DFT results

formula & system & functional & remark & shortest bond length Ni-C [Å] & longest bond length Ni-C [Å] & shortest bond length Ni-Rh (to the surface) [Å] & longest bond length Ni-Rh (to the surface) [Å] & height above the adsorbate-free surface's top heavy atom [Å] \\
\hline
bare Rh(111) & Ni atom (in C3NiO3; bonded to 3 C, and to 3 Rh of the surface) of the adsorbed product of the step Ni(CO)4 → Ni(CO)3* + CO*, coverage 1.01 per nm² & r2SCAN+rVV10 & the product may have lower forms & 1.77 & 1.95 & 2.52 & 2.58 & 2.1 \\